SevenNet-l3i5 (machine-learned potential) predicts that SrNiAuCd intermetallic [R3m] (+4.5% biaxial strain in the (11-20) plane) has a min. optical phonon freq. at Γ (imag. as negative) of 62.45 cm^-1.

HSE06 gives Ti2Se [P63/mmc] (-2.4% biaxial strain in the (0001) plane) a min. optical phonon freq. at Γ (imag. as negative) of 105.3 cm^-1.

PBEsol gives Au2CdSiSe3Te [Cm] a min. optical phonon freq. at Γ (imag. as negative) of -35.68 cm^-1.

PBEsol predicts that InGaS2 [Pmn21] (-2.4% uniaxial strain along [010]) (remark: doubtful: it relaxed to a cell whose proportions differ from the given one's by over 8%) has a min. optical phonon freq. at Γ (imag. as negative) of 47.71 cm^-1, a κ_l,avg (300 K) of 5.376 W/m-K and an isotopically pure lattice thermal conductivity κ_pure at 300 K, averaged over x, y and z of 5.415 W/m-K.

SevenNet-0 (machine-learned potential) predicts that Cu5Ga intermetallic [Cmmm] has a min. optical phonon freq. at Γ (imag. as negative) of 103.8 cm^-1.

PBEsol predicts that Sc6Al2CO [Fm-3m] has a min. optical phonon freq. at Γ (imag. as negative) of 114.5 cm^-1, a total EPC strength λ of 0.179 and an electron mean free path λ (300 K) of 9.222 nm.

HSE06 gives TaMo3 intermetallic [Immm] (+4.5% shear strain between [010] and [001]) a min. optical phonon freq. at Γ (imag. as negative) of 168.1 cm^-1.

PBEsol gives AgIn2AsTe2 [I-4m2] a min. optical phonon freq. at Γ (imag. as negative) of 29.71 cm^-1.

PBEsol gives MoVC2 (molybdenum vanadium carbide) [P6_3/mmc] a min. optical phonon freq. at Γ (imag. as negative) of 147.2 cm^-1, a phonon resistivity ρ_ph perpendicular to c at T = 300 K of 36.52 μΩ-cm, a phonon resistivity ρ_ph parallel to c at T = 300 K of 53.95 μΩ-cm, a total EPC strength λ of 0.790 and an electron mean free path λ (300 K) of 2.221 nm.

PBEsol predicts that InAl2AsP2 [P3m1] has a min. optical phonon freq. at Γ (imag. as negative) of 54.48 cm^-1.

r2SCAN gives Cs2SnF6 (cesium tin fluoride) [P-3m1] a min. optical phonon freq. at Γ (imag. as negative) of 56.40 cm^-1, an average high-frequency dielectric constant of 2.205, a polarization-averaged long-wavelength refractive index of 1.485 and an optical anisotropy Δn (n_e − n_o) of -0.021.

PET-OMat-S+D3(BJ) (machine-learned potential) gives C2F6O3 [P-1] (at 3 GPa) a min. optical phonon freq. at Γ (imag. as negative) of 54.47 cm^-1.

r2SCAN gives SrO2 (strontium oxide) [Cmcm] (+2% biaxial strain in the (001) plane) a min. optical phonon freq. at Γ (imag. as negative) of 99.23 cm^-1, an average high-frequency dielectric constant of 2.618 and a polarization-averaged long-wavelength refractive index of 1.618.

PBEsol gives ordered In0.25Ga0.75P0.5As0.5 [P3m1] (at 4 GPa) a min. optical phonon freq. at Γ (imag. as negative) of 41.01 cm^-1.

MACE-MPA-0 (machine-learned potential) predicts that Li2LaYSe4 (lithium lanthanum yttrium selenide) [P2/m] has a min. optical phonon freq. at Γ (imag. as negative) of 40.27 cm^-1.

LDA predicts that Si [Ia-3] (at 6 GPa) has a min. optical phonon freq. at Γ (imag. as negative) of 132.0 cm^-1.

HISS predicts that Ti2Ir3Al intermetallic [P4/mmm] has a min. optical phonon freq. at Γ (imag. as negative) of 47.08 cm^-1.

PET-OMat-S (machine-learned potential) gives Ca2N2F [C2/c] (+2% biaxial strain in the (001) plane, other dimensions held) a min. optical phonon freq. at Γ (imag. as negative) of 128.8 cm^-1.

rVV10 predicts that As2OSeS [P1] (-2.4% biaxial strain in the (010) plane, other dimensions held) has a min. optical phonon freq. at Γ (imag. as negative) of 46.96 cm^-1.

PBEsol predicts that ordered ZnS0.6Se0.4 [R3m] has a min. optical phonon freq. at Γ (imag. as negative) of 41.88 cm^-1, a κ_l,avg (300 K) of 13.97 W/m-K, a lattice contribution to the thermal conductivity normal to the c axis at 300 K of 15.13 W/m-K and an isotopically pure lattice thermal conductivity κ_pure at 300 K, averaged over x, y and z of 14.64 W/m-K.

HISS gives ordered Mg0.25Cd0.5Hg0.25Te [P-42m] a min. optical phonon freq. at Γ (imag. as negative) of 31.12 cm^-1.

r2SCAN+D3(BJ) predicts that H2SO4 [C2/c] (at 6 GPa) has a min. optical phonon freq. at Γ (imag. as negative) of 44.47 cm^-1.

r2SCAN predicts that IrPdCuGa intermetallic [F-43m] (at 2.5 GPa) has a min. optical phonon freq. at Γ (imag. as negative) of 152.3 cm^-1.

r2SCAN predicts that Cs3F2I [P-3m1] has a min. optical phonon freq. at Γ (imag. as negative) of 38.96 cm^-1, an average high-frequency dielectric constant of 2.589, a polarization-averaged long-wavelength refractive index of 1.609 and an optical anisotropy Δn (n_e − n_o) of 0.010.